{"formula": "Ca3Al2Si3O12 garnet", "case": "Al-site Mn (Mn(Al)), under the most favorable growth conditions for the defect", "xc": "r2SCAN with HSE06 band edges", "formation energy with Fermi level in mid gap [eV]": 0.21}
{"formula": "FeSe2", "sg": "Pa-3", "case": "As on Se's site, in the growth that favours it most", "xc": "r2SCAN with HSE06 band edges", "formation energy with Fermi level in mid gap [eV]": 0.83}